Computed values

1. GaInZnO4 (R3m, #160), magnesium-on-indium substitution, ordered model, charge +1, no free-carrier scattering, 1e20 defects/cm³: r²SCAN + T-matrix and Boltzmann transport (remark: this method missed its lab check on dopants that give free carriers; the defect's scattering is probably a little low; the real, disordered material conducts heat much less well) mean defect-induced phonon scattering rate at 0.5 THz 0.068 ns⁻¹, mean defect-induced phonon scattering rate at 1 THz 1.2 ns⁻¹